Within r2SCAN+rVV10, the (001) surface of V2Nb4CrSiO20 in #81 is found to have a depth of the conduction band minimum below the vacuum level in semilocal DFT of 6.93 eV and an ionization potential (semilocal DFT) of 9.13 eV.